Task: estimate the r²SCAN+rVV10 result for adsorbed NH2 on clean NiO(100) (coverage 0.73 × 10¹⁴ cm⁻², molecular state) (remark: no Hubbard U).
Answer: shortest bond from adsorbate N to surface Ni 1.85 Å and largest change in N-H bond length on adsorption -0.011 Å